Computed values

r²SCAN gives monoclinic MoWC in P2₁/c a Fermi-level DOS projected onto W 5d orbitals (per eV per W atom) of 0.58, a Fermi-level DOS projected onto Mo 4d orbitals (per eV per Mo atom) of 0.77 and a Fermi-level DOS projected onto C 2p orbitals (per eV per C atom) of 0.092. r²SCAN predicts that hexagonal In₃ZrSc₅ in P6₃/mcm has a ΔEf of -0.5 eV per atom.